First-principles data

Compound  System  Theory  d_min(F_ads-Mo_surf) [Å]
F2 adsorbed on the bare (110) facet of Mo  coverage 0.89 per nm², reacted: split into 2 × F (on Mo), 1 F-F bond opened  rev-vdW-DF2  2.13